Computed values

We ran rev-vdW-DF2 on NH<sub>2</sub> on Cp-precovered Mo(110) (1.7 Cp/nm²) (periodic surface cell of 1.75 square nanometres) (remark: this method missed its lab check on clean surfaces) and found that its formation energy (reference species: NH<sub>3</sub>(g), H<sub>2</sub>(g)) is -1.16 eV.